We ran optB86b-vdW on a 6-layer stack of BN in Ab Ca Bc Ca Ab Bc stacking (sites lettered from the bottom, anions in capitals) (remark: not checked against measurements) and found that its vertical distance between the adjacent surface atomic planes of layers 1 and 2, counted from the bottom is 3.258 Å, its vertical distance between the adjacent surface atomic planes of layers 2 and 3, counted from the bottom is 3.247 Å, its vertical distance between the adjacent surface atomic planes of layers 3 and 4, counted from the bottom is 3.246 Å, its vertical distance between the adjacent surface atomic planes of layers 4 and 5, counted from the bottom is 3.250 Å and its vertical distance between the adjacent surface atomic planes of layers 5 and 6, counted from the bottom is 3.258 Å.
We ran r²SCAN+rVV10 on 6L WSe2 with layer sequence AbA–BcB–CaC–BcB–CaC–AbA (bottom to top) (stacking notation starts at the bottom, capitals mark anions) and found that its vertical distance between the adjacent surface atomic planes of layers 1 and 2, counted from the bottom is 3.275 Å, its vertical distance between the adjacent surface atomic planes of layers 2 and 3, counted from the bottom is 3.266 Å, its vertical distance between the adjacent surface atomic planes of layers 3 and 4, counted from the bottom is 3.266 Å, its vertical distance between the adjacent surface atomic planes of layers 4 and 5, counted from the bottom is 3.267 Å and its vertical distance between the adjacent surface atomic planes of layers 5 and 6, counted from the bottom is 3.275 Å.